Simulation summary

Experiment gives AlP (cubic, F-43m) a smallest direct gap of 3.6 eV (4.2 K, at Γ point). At the LDA (VWN) level, aluminum phosphide (AlP) [P6_3/mmc, no. 194] shows a computed direct gap E_g,dir of 1.016 eV.
In the lab, ZnSe (P63mc) shows a band gap of 2.8 eV (wurtzite, 300 K, direct). At the HSE06@PBE level, 2H-zinc selenide shows a computed direct gap E_g,dir of 2.339 eV.
At the mBJ level, TiSi2O6 [C222] shows a computed direct gap E_g,dir of 5.272 eV.
According to AM05, GeSiO4 [Cmmm] has a computed direct gap E_g,dir of 2.621 eV.